At the HSE06//r2SCAN+rVV10 level, the removal of one surface atom as SiF4(g) on 4H-SiC(0001), with one H on each top Si atom, after replacing 9.2 H per nm² by F (0.98 nm² slab cell) (remark: not checked against measurements; a rebuilt layer, which a real surface needn't reach; an upper bound; on the hexagonally stacked one of this polytype's two terraces) shows a removal energy at the easiest site found, with any ligands taken from the surface of 8.60 eV.
According to scalar-relativistic r2SCAN, an isolated pair of neutral Si and S atoms (lowest electronic state found, positive if the S end is positive) has a dipole moment with the atoms 1.5 Å apart of 0.12 D and a dipole moment with the atoms 1.6 Å apart of -0.24 D.
According to HSE06 (partly with r2SCAN force constants) + T-matrix and Boltzmann transport, a substitutional Cr dopant in cubic diamond (carbon) (neutral defect with 2 unpaired electrons, concentration 1 × 10²⁰ cm⁻³) (remark: the same calculation in r2SCAN missed its lab check; leaves out scattering by the defect's spin or reorientation; from a small supercell, whose images affect the defect strongly) has a mode-averaged phonon-defect scattering rate at 4 THz with only the interatomic force constants (IFCs) perturbed of 0.47 ns⁻¹, a mode-averaged phonon-defect scattering rate at 6 THz with only the interatomic force constants (IFCs) perturbed of 2.8 ns⁻¹, a mode-averaged phonon-defect scattering rate at 8 THz with only the interatomic force constants (IFCs) perturbed of 12 ns⁻¹, a mode-averaged phonon-defect scattering rate at 12 THz with only the interatomic force constants (IFCs) perturbed of 340 ns⁻¹, a mode-averaged phonon-defect scattering rate at 16 THz with only the interatomic force constants (IFCs) perturbed of 160 ns⁻¹ and a mode-averaged phonon-defect scattering rate at 24 THz with only the interatomic force constants (IFCs) perturbed of 110 ns⁻¹.
According to rev-vdW-DF2, the band of the antisymmetric deformation of CH3 bonded to O (6 modes per cell) at the reacting site after the step N-H* + Hf(OMe)4 → N-Hf(OMe)3* + MeOH on β-Si3N4(0001) with 6.0 NH2 and 6.0 NH per nm² (1.5 nm² cell) (remark: such values missed their lab check in r2SCAN+rVV10; the product may have lower forms) has an intensity-weighted mean harmonic frequency of 1439 cm-1.